Simulation summary

Crystal	Case	Method	Remark	Result
Pmc21 MgZnO2 doped with 1.3×10^21 cm^-3 Nb on Mg sites (6.25% substitution)	ordered alloy, periodic array of neutral dopants, at the undoped r2SCAN lattice	r²SCAN	not checked against measurements	change in Fermi level penetration into the conduction band caused by the spin–orbit interaction (undoped host, rigid-band model, matched electron concentration) 0.000 eV
In-doped wurtzite CdS (P6₃mc) with In on 2.78% of the Cd sites (5.5×10²⁰ cm⁻³)	periodic array of neutral dopants, at the undoped r2SCAN+rVV10 lattice	r²SCAN	not checked against measurements	change in Fermi level penetration into the conduction band caused by the spin–orbit interaction (undoped host, rigid-band model, matched electron concentration) 0.000 eV
InSb (F-43m) with Mg on 1.56% of the In sites (2.3×10²⁰ cm⁻³)	periodic array of neutral dopants, at the undoped r2SCAN+rVV10 lattice	r²SCAN	not checked against measurements	spin-orbit-induced change in the band-filling energy Ev − EF of the undoped host at equivalent rigid-band hole doping 0.124 eV
InAlP2 (P-4m2) with Te on 6.25% of the P sites (1.4×10²¹ cm⁻³)	ordered alloy, periodic array of neutral dopants, at the undoped r2SCAN lattice	r²SCAN	not checked against measurements	change in Fermi level penetration into the conduction band caused by the spin–orbit interaction (undoped host, rigid-band model, matched electron concentration) 0.023 eV
Cl-substituted CdTe (F-43m, 3.12% Cl occupancy on the Te site, 4.5×10²⁰ cm⁻³)	periodic array of neutral dopants, at the undoped r2SCAN+rVV10 lattice	r²SCAN	not checked against measurements	change in Fermi level penetration into the conduction band caused by the spin–orbit interaction (undoped host, rigid-band model, matched electron concentration) 0.006 eV
Hg-substituted InSb (F-43m, 3.12% Hg occupancy on the In site, 4.5×10²⁰ cm⁻³)	periodic array of neutral dopants, at the undoped r2SCAN+rVV10 lattice	r²SCAN	not checked against measurements	spin-orbit-induced change in the band-filling energy Ev − EF of the undoped host at equivalent rigid-band hole doping 0.161 eV
Ge-doped GaP (F-43m, 6.25% of P sites substituted, 1.5×10²¹ cm⁻³)	periodic array of neutral dopants, at the undoped r2SCAN lattice	r²SCAN	not checked against measurements	spin-orbit-induced change in the band-filling energy Ev − EF of the undoped host at equivalent rigid-band hole doping 0.027 eV
GaAlAs2 (P-4m2) with Cd on 3.12% of the Ga sites (3.4×10²⁰ cm⁻³)	ordered alloy, periodic array of neutral dopants, at the undoped r2SCAN lattice	r²SCAN	not checked against measurements	spin-orbit-induced change in the band-filling energy Ev − EF of the undoped host at equivalent rigid-band hole doping 0.074 eV